Ca₂Cu₇In₁₂ in P-3, No. 147 | r2SCAN | average Bader charge of Ca: 1.42 e | average Bader charge of Cu: -0.51 e | average Bader charge of In: 0.06 e
La₂Pd₄AuAl₃ in P-4m2, No. 115 | r2SCAN | average Bader charge of La: 1.61 e | average Bader charge of Pd: -1.61 e | average Bader charge of Au: -0.85 e | average Bader charge of Al: 1.36 e
Li₂PbNpCl₈ in P-1, No. 2 | r²SCAN+U | average Bader charge of Li: 0.90 e | average Bader charge of Pb: 1.37 e | average Bader charge of Np: 2.36 e | average Bader charge of Cl: -0.69 e
Na₂AgPaBr₈ in P2/m, No. 10 | r²SCAN+rVV10 | average Bader charge of Na: 0.88 e | average Bader charge of Ag: 0.51 e | average Bader charge of Pa: 2.43 e | average Bader charge of Br: -0.59 e
C2H8Co3O10S2 in P21/c | r²SCAN+rVV10 | average Bader charge of Co: 1.41 e | average Bader charge of H: 0.36 e | average Bader charge of C: -0.15 e | average Bader charge of O: -1.34 e | average Bader charge of S: 3.32 e
Y₄UP₅ in Immm, No. 71 | r2SCAN | average Bader charge of Y: 1.84 e | average Bader charge of U: 1.75 e | average Bader charge of P: -1.82 e
Al₂(PO₄)(OH)₃ in C2/m, No. 12 | r2SCAN | average Bader charge of Al: 2.61 e | average Bader charge of H: 0.63 e | average Bader charge of P: 3.93 e | average Bader charge of O: -1.58 e
C13H12N2O2 in P-1 | r²SCAN+rVV10 | average Bader charge of C: 0.31 e | average Bader charge of H: 0.06 e | average Bader charge of O: -1.12 e | average Bader charge of N: -1.24 e
C₁₄H₁₂N₂S₄ in P2₁/c, No. 14 | r²SCAN+rVV10 | average Bader charge of C: 0.04 e | average Bader charge of H: 0.09 e | average Bader charge of N: -1.28 e | average Bader charge of S: 0.23 e
CaCu₅In in I-4m2, No. 119 | r2SCAN | average Bader charge of Ca: 1.37 e | average Bader charge of Cu: -0.31 e | average Bader charge of In: 0.18 e
Ra4SeS3 in Cmmm | r²SCAN+rVV10 | average Bader charge of Ra: 1.49 e | average Bader charge of Se: -1.46 e | average Bader charge of S: -1.50 e
Gd₄RhCd in F-43m, No. 216 | r2SCAN | average Bader charge of Gd: 0.89 e | average Bader charge of Rh: -2.27 e | average Bader charge of Cd: -1.27 e